Simulation summary

Task: estimate the LDA on r²SCAN+rVV10 geometries result for a shorted capacitor of polar (Pca21) Hf0.5Zr0.5O2 (111) between Rh(111) electrodes (6 cation planes thick, ordered alloy, fcc Rh strained to fit the film, abrupt single-domain model, polarization counted from cubic fluorite, polarized from bottom to top, with one O vacancy just above cation plane 1 from the bottom (by its place in the cubic fluorite), on a site that is fourfold in the bulk, one per 45 Å², neutral cell) (remark: not checked against measurements).
Answer: vacancy formation energy E_f (O2 reference at 0 K, no correction) 4.24 eV

Task: estimate the PBEsol with a finer k-mesh on r²SCAN+rVV10 geometries result for a shorted capacitor of polar (Pca21) Hf0.5Zr0.5O2 (001) between Mo(110) electrodes (8 cation planes thick, ordered alloy, bcc Mo strained to fit the film, abrupt single-domain model, polarization counted from cubic fluorite, polarized from bottom to top, with one O vacancy between cation planes 1 and 2 from the bottom, on a site that is threefold in the bulk, one per 79 Å², neutral cell) (remark: not checked against measurements).
Answer: vacancy formation energy E_f (O2 reference at 0 K, no correction) 5.51 eV